Computed values

r2SCAN+rVV10 run on film of Bi₄Se₃ (0001) on InF₃ (01-12) (remark: this method failed a lab check: work of separation) finished: work of separation = 0.294 J/m²
r2SCAN+rVV10 with HSE06 band edges run on MgO (100) contacted by LuRh₂ (110) (remark: this method failed a lab check: a barrier's change between two metals on one substrate) finished: electron barrier = 2.25 eV, hole barrier = 4.44 eV